Computed values

tetragonal CsKS4V2 (No. 82); DFT (PBE); density: 2.91 g/cm³; energy above competing phases: 139 meV/atom; cohesive energy: 4.07 eV/atom; states at Fermi level: 0.42 per eV per atom
triclinic CN4Th2 (No. 2); r2SCAN+rVV10; bulk modulus: 131 GPa
monoclinic Ag2BKS3 (No. 13); r2SCAN+rVV10; density: 4.12 g/cm³; energy above competing phases: 39 meV/atom; cohesive energy: 3.85 eV/atom
trigonal F6SiV (No. 163); r2SCAN+U; density: 3.64 g/cm³; energy above competing phases: 8 meV/atom
cubic Ac2MgO6Si (No. 225); r2SCAN meta-GGA; static dielectric constant: 22.0
rhombohedral Au3Hf3NaO8 (No. 166); HSE06 hybrid DFT; calculated least direct gap: 3.50 eV
tetragonal VZn3(001) surface (No. 123); r2SCAN meta-GGA; surface energy: 1.58 J/m2
tetragonal Be5H12Li2 (No. 82); DFT (PBE); density: 0.72 g/cm³; energy above competing phases: 28 meV/atom; cohesive energy: 2.70 eV/atom
monoclinic FeH2LuO4 (No. 9); r2SCAN+U; density: 6.40 g/cm³; energy above competing phases: 50 meV/atom
cubic LaRhSi (No. 198); HSE06 hybrid DFT; calculated band gap: 0.00 eV; vs experimental value: band gap = 0 eV (cubic, a metal, no gap)
Ra2LaPaO6 (P21/c); HSE06 hybrid DFT; calculated band gap: 5.28 eV
NaAg5I6 (P3m1); HSE06+D3; volume: 31.8 Å³/atom
hexagonal CuLi3S4Ti (No. 186); HSE06 hybrid DFT; calculated least direct gap: 2.42 eV
Hf3TeSe2S3 (Cm); r2SCAN+rVV10; formation energy: -1.56 eV/atom
monoclinic cadmium pyrosulfate (No. 4); r2SCAN meta-GGA; net magnetic moment: 0.00 μB/atom
tetragonal BrCl4Cs2Mn (No. 123); r2SCAN+U; volume: 35.8 Å³/atom